| Formula | Case | Method | Remark | Result |
|---|---|---|---|---|
| gas-phase reaction BMe2(OEt) → BMe2(OH) + C2H4 | - | r2SCAN-D4//PBE0-D3(BJ) | not checked against measurements | ΔH_298K for the reaction 64.3 kJ/mol |
| electron-impact ion-pair formation from gas-phase NiOF giving NiF⁺ and O⁻ | - | CCSD(T)//ωB97X-D3(BJ) | not checked against measurements; some of this molecule's thresholds have a large triples correction | thermochemical reaction threshold ΔE(0 K) 12.00 eV |
| α-cristobalite SiO2(101) with 4.9 single silanols per nm² | band of the C-H stretch of CH2 bonded to C and N (the lower in wavenumber of 2 such; one mode per cell) at the reacting site after the step O-H* + Hf(NEtMe)4 → O-Hf(NEtMe)3* + HNEtMe, 1.6 nm² cell | r2SCAN+rVV10 | the product may have lower forms | d$_{avg}$ of the bonds involved in the stretching mode 1.104 angstrom; Cartesian spring constant between the bonded atoms along the internuclear axis 26.5 eV/Å² |
| amorphous InGaZnO4 of low density (5.24 g/cm³) | O atom (bonded to 1 In, 1 Ga and 1 Zn at 1.82 to 2.05 Å), defect-free, quenched sample 8 | r2SCAN with semicore states | such values missed their lab check; a learned potential made the glass | NQCC C_Q for ¹⁷O 5.84 MHz |
| amorphous In-Zn mixed oxide with a molar In-to-Zn ratio of 1:5 | O atom (bonded to 4 Zn; 3.20 Å from the defect) at an O vacancy (charge +2; the missing O was bonded to 4 Zn; nearest metals Zn at 1.9 Å, Zn at 2.3 Å, Zn at 2.3 Å, Zn at 2.6 Å and Zn at 3.1 Å) | HSE06 on r2SCAN geometries | such values missed their lab check; a learned potential made the glass | NQCC C_Q for ¹⁷O 3.14 MHz |
| the reaction BH* → B* + H* on Ir(211) precovered with 14.6 F per nm² | 1.09 nm² cell | RPBE//rev-vdW-DF2 | the layer has a lower arrangement that the search missed; the layer rearranges into a lower form than its reference; the clean surface's value is doubtful; the top lies below the separated reactants or products | coverage-induced shift of the transition-state energy from its clean-surface value, both relative to the gas phase 1.38 eV |
| a-SiO_x with x = 1.75 (simulation cell: Si$_{40}$O$_{70}$) | reaction Si-Si + HF → Si-F + H-Si of one molecule with one Si-Si bond, at one 2.38 Å bond picked as typical, with the attacked Si bonded to 3 O and 1 Si, and the leaving Si to 3 O and 1 Si at angles of 109°, 110° and 117° to the bond | PBE0-D3(BJ) on r2SCAN+rVV10 geometries | barely checked against measurements; the glass is a bond-switching model; other bonds change too; probably about 0.2 eV too low, to judge by coupled cluster on molecules | relative TS energy ΔE$_{TS}$ (w.r.t. the gas-phase reactant and guest-free glass) 1.68 eV; energy barrier relative to the most stable pre-reaction complex at the bond 1.98 eV |
| a-InGaZnO (In:Ga:Zn = 2:1:1) | O atom (bonded to 2 In, 1 Ga and 1 Zn; 2.52 Å from the defect) at an O vacancy holding one H (charge -1; as H on metal; the missing O was bonded to 2 In and 2 Zn; nearest metals Zn at 1.5 Å, Zn at 2.1 Å, In at 2.5 Å, In at 2.5 Å and In at 2.9 Å) | DFT (r2SCAN) | not checked against measurements; a learned potential made the glass; it may ionize in a larger cell; metals trap two of the electrons, and in HSE06 such forms are almost never as stable as charge +1; includes a lasting rearrangement of the glass; without the cell's charged background, about 0.2 eV higher per unit of positive charge; with the core hole its sign may differ | initial-state O 1s core-level binding energy shift relative to the O average in the defect-free film 0.27 eV; change in the atom's initial-state O 1s binding energy on introducing the defect 0.01 eV |